formula  symmetry  method  result
GaMg₁₄Y  P-6m2  r2SCAN meta-GGA  unscreened Drude ħω_p 4.37 eV; lowest principal unscreened plasma frequency 3.25 eV; lowest plasmon energy 11.22 eV; plasmonic quality factor −ε_1/ε_2 at 633 nm 1.7; fraction of incident sunlight absorbed by an opaque specimen 17 %; luminous transmittance T_lum for a 10 nm thin film 22 %
BaPtZn  P6₃/mmc  r2SCAN meta-GGA  unscreened Drude ħω_p 4.07 eV; lowest principal unscreened plasma frequency 3.40 eV; lowest plasmon energy 6.36 eV; plasmonic quality factor −ε_1/ε_2 at 633 nm 0.19; fraction of incident sunlight absorbed by an opaque specimen 48 %; luminous transmittance T_lum for a 10 nm thin film 38 %
C₄La₃Rh  C2/m  r2SCAN meta-GGA  unscreened Drude ħω_p 2.16 eV; lowest principal unscreened plasma frequency 1.84 eV; lowest plasmon energy 12.99 eV; plasmonic quality factor −ε_1/ε_2 at 633 nm 0.29; fraction of incident sunlight absorbed by an opaque specimen 49 %; luminous transmittance T_lum for a 10 nm thin film 46 %
Mg₂Pt₃Zn₂  C2/m  r2SCAN meta-GGA  unscreened Drude ħω_p 5.93 eV; lowest principal unscreened plasma frequency 5.84 eV; plasmonic quality factor −ε_1/ε_2 at 633 nm 0.69; fraction of incident sunlight absorbed by an opaque specimen 30 %; luminous transmittance T_lum for a 10 nm thin film 30 %; width of the hyperbolic frequency range 0.00 eV
CuRh₅W₄  Pmmm  r2SCAN meta-GGA  unscreened Drude ħω_p 5.62 eV; lowest principal unscreened plasma frequency 4.18 eV; lowest plasmon energy 10.51 eV; plasmonic quality factor −ε_1/ε_2 at 633 nm 0.04; fraction of incident sunlight absorbed by an opaque specimen 34 %; luminous transmittance T_lum for a 10 nm thin film 12 %
IrMoRhRu  Pmmm  r2SCAN meta-GGA  unscreened Drude ħω_p 6.22 eV; lowest principal unscreened plasma frequency 6.04 eV; lowest plasmon energy 9.79 eV; plasmonic quality factor −ε_1/ε_2 at 633 nm 0.19; fraction of incident sunlight absorbed by an opaque specimen 28 %; luminous transmittance T_lum for a 10 nm thin film 8 %
CuGa₃Ta₂  P6₃/mmc  r2SCAN meta-GGA  unscreened Drude ħω_p 2.63 eV; lowest principal unscreened plasma frequency 2.31 eV; lowest plasmon energy 18.14 eV; fraction of incident sunlight absorbed by an opaque specimen 46 %; luminous transmittance T_lum for a 10 nm thin film 19 %; width of the hyperbolic frequency range 0.00 eV
BaGe₂Pt₅  Immm  r2SCAN meta-GGA  unscreened Drude ħω_p 3.86 eV; lowest principal unscreened plasma frequency 2.94 eV; lowest plasmon energy 13.73 eV; plasmonic quality factor −ε_1/ε_2 at 633 nm 0.06; fraction of incident sunlight absorbed by an opaque specimen 42 %; luminous transmittance T_lum for a 10 nm thin film 24 %